| Formula | Space group | System | experimental value | Theory | Remark | Result |
|---|---|---|---|---|---|---|
| Hf5Nb2N7 | #12 | - | - | PET-OMAD-S (machine-learned potential) | - | V/N 11.2 Å³/atom |
| SiGe5N8 | I-4 | +0.75% biaxial strain in the (001) plane | - | PBE0 | - | calculated E_g (direct) 4.378 eV |
| weberite-type Y3TaO7 | #20 | ε_biax = +3% in the (001) plane, all other strains zero | - | PBEsol | - | mean nearest-neighbour distance 2.112 Å; minimum first-shell distance around Ta 1.932 Å; first-shell Ta bond distance (max.) 2.072 Å |
| ordered Sn0.2Si0.3Ge0.5 | #119 | uniaxially strained by -2.4% along [110] | - | PBEsol | - | V/N 23.7 Å³/atom |
| LiAgSe | #4 | ε_biax = +1.5% in the (001) plane, all other strains zero | - | PBEsol | - | mean nearest-neighbour distance 2.649 Å; minimum first-shell distance around Li 2.607 Å; first-shell Li bond distance (max.) 3.489 Å |
| ordered Co2Ge0.5Si0.5 | #12 | lattice fixed to that of Pt4GeSi | - | PBE | - | electronic DOS in a window of about ±0.2 eV centered on the Fermi energy 1.793 states/eV per atom; electron spin polarization in an energy window around E_F -71.30 %; largest local spin magnetic moment μ_spin 1.042 μB |
| TlGaBi2 | #123 | uniaxially strained by +1.6% along [100] | - | PBE | - | electronic DOS in a window of about ±0.2 eV centered on the Fermi energy 0.474 states/eV per atom; uniaxial stress (+ tensile, − compressive) 0.058 GPa |
| BaGaBO3F2 | #190 | - | - | PBEsol | - | compression modulus 75 GPa |
| rutile TiO2 | P42/mnm | - | smallest direct gap = 3.2 eV (rutile) | PBE+D3(BJ)-ATM | - | calculated E_g (direct) 1.866 eV |
| ordered In0.5Sc0.5N | #156 | - | - | PET-OMAD-S (machine-learned potential) | - | modulus of rigidity (Hill average) 46.80 GPa; VRH-averaged elastic modulus E 126.3 GPa; single-crystal elastic constant C11 218.5 GPa; single-crystal elastic constant C12 120.7 GPa; single-crystal elastic constant C13 101.4 GPa; single-crystal elastic constant C33 181.4 GPa |
| HfMoO5 | #12 | uniaxially strained by -2.4% along [100] | - | PBEsol | - | first-shell Mo bond distance (max.) 2.017 Å; average transverse strain 1.747 % |
| IrCo | #166 | under biaxial strain of -2.4% in the (0001) plane | - | PBE | - | magnetic moment per atom 0.00 μ_B/atom |
| ordered Ta1.5Nb0.5O5 | #38 | under biaxial strain of -3.6% in the (001) plane | - | r²SCAN | - | calculated electronic band gap 3.48 eV |
| ScSbO4 | I-4 | - | - | PBEsol | - | V/N 26.3 Å³/atom |
| Bi2AlFeO6 | #8 | lattice fixed to that of Bi2RuFeO6 | - | revTPSS | doubtful | electronic DOS in a window of about ±0.2 eV centered on the Fermi energy 0.079 states/eV per atom; electron spin polarization in an energy window around E_F -40.09 % |
| InAl2P2As | #156 | - | - | PBEsol | without LO-TO splitting | highest phonon wavenumber at q = 0 (without LO–TO splitting) 428 cm⁻¹ |